double perovskite Eu2HoO6Ta by DFT-r2SCAN (remark: without LO-TO splitting) -> highest zone-center phonon 761 cm-1
SrMoF5 (C2/c) by r2SCAN+U (remark: without LO-TO splitting) -> highest zone-center phonon 580 cm-1
Cd(OH)Cl (cadmium hydroxychloride) (P6_3mc) by r2SCAN+rVV10 (remark: without LO-TO splitting) -> highest zone-center phonon 3719 cm-1
α-bismuth(III) oxide by DFT-r2SCAN (remark: without LO-TO splitting) -> highest zone-center phonon 543 cm-1
Cs4CdSb2Cl12 (R-3m) by r2SCAN+rVV10 (remark: without LO-TO splitting) -> highest zone-center phonon 304 cm-1
BiIO2Sr (Cmcm) by DFT-r2SCAN (remark: without LO-TO splitting) -> highest zone-center phonon 537 cm-1
CuNSZr (R-3m) by DFT-r2SCAN (remark: without LO-TO splitting) -> highest zone-center phonon 578 cm-1
AgSb2O6 (C2/m) by PBEsol+U (remark: without LO-TO splitting) -> highest zone-center phonon 637 cm-1